Q: What does r2SCAN+D3(BJ) give for the (11-20) InAl3P3Sb surface (space group No. 160) (4.1 Å film) (remark: doubtful: it includes the strain energy of another functional's geometry)?
A: The surface energy is 0.72 J/m².